Simulation summary

At the r2SCAN+rVV10 level, a shorted capacitor of tetragonal (P4mm) BaTiO3 (001) between Pt(001) electrodes (17 cation planes thick, ending in TiO2, fcc Pt strained to fit the film, abrupt single-domain model, with Sn in place of all the outermost cations at its top interface, polarized toward the top interface, planes counted from the interface that the polarization points away from) (remark: not checked against measurements) shows an out-of-plane polar cation-anion offset in cation plane 7 of 0.18 Å, an out-of-plane polar cation-anion offset in cation plane 8 of 0.18 Å, an out-of-plane polar cation-anion offset in cation plane 9 of 0.18 Å, an out-of-plane polar cation-anion offset in cation plane 10 of 0.18 Å, an out-of-plane polar cation-anion offset in cation plane 11 of 0.18 Å and an out-of-plane polar cation-anion offset in cation plane 12 of 0.18 Å.